First-principles data

When Bi1 O4 Sc1 (I-4) is calculated with DFT-PBEsol, the Hill-averaged shear modulus G_H is 4.75 GPa, the Hill-averaged Young's modulus is 12.03 GPa, the stiffness matrix element C11 is 19.42 GPa, the stiffness matrix element C12 is -1.21 GPa and the stiffness matrix element C13 is 6.19 GPa.
When Al1 B4 Nb1 (Pmmm) is calculated with PET-OMat-S (machine-learned potential), the Hill-averaged shear modulus G_H is 146.1 GPa and the Hill-averaged Young's modulus is 363.1 GPa.